Calculated properties

crystal; functional; remark; log10 kf(200 °C) in s⁻¹; log10 kf(300 °C) in s⁻¹; log10 kf(400 °C) in s⁻¹; log10 of the probability of reaction per surface impingement from the gas at 300 °C
Cl transfer from adsorbed cyclo[CH(SiCl3)CHCHCHCH] to the Si-terminated tetragonal MoSi2(112) surface to form adsorbed cyclo[CH(SiCl2)CHCHCHCH]; harmonic transition-state theory on rev-vdW-DF2; this method missed its lab check on barriers; -2.7; 0.3; 2.4; -2.6